cubic diamond (C), N interstitial defect, defect charge +1, concentration 1e20 cm⁻³, carrier-phonon scattering not included by HSE06 (partly with r2SCAN force constants) + T-matrix and Boltzmann transport (remark: the same calculation in r2SCAN missed its lab check on dopants that give free carriers; from a small supercell, whose images affect the defect strongly) => 200 K lattice thermal conductivity 1000 W/(m·K), 400 K lattice thermal conductivity 497 W/(m·K), 600 K lattice thermal conductivity 432 W/(m·K)